{"compound": "Cu2CaO2", "space_group": "I41/amd", "system": "N substituting for O, 25% N", "method": "HSE06", "calculated widest gap near the Fermi level [eV]": 1.231, "calculated gap between filled and empty levels [eV]": 0.143, "net spin moment of the cell [μB]": 0.999, "largest spin moment on one atom [μB]": 0.206}
{"compound": "ZrSn3O8", "space_group": "Immm", "system": "Si substituting for Sn (site 2 of 2), 1 in 6", "method": "HSE06@PBE", "calculated widest gap near the Fermi level [eV]": 3.529, "calculated gap between filled and empty levels [eV]": 3.529}